First-principles data

At the AMSET (on r2SCAN's bands) level, ZnHg2S3 (Cc, no. 9) (wavelength: 355, thickness: 2000, diameter: 50, bias: 3, gap: HSE06, bands: semilocal) shows an electron mobility in the photodiode of 482.0 cm²/Vs and a hole mobility in the photodiode of 15.7 cm²/Vs.
At the r2SCAN+rVV10 level, CuRbBr2 (Cmcm, no. 63) shows a ρ of 4.39 g cm⁻³, a decomposition energy ΔEd (compound minus competing phases) of 20 meV/atom and a crystal binding energy relative to isolated atoms of 3.13 eV per atom.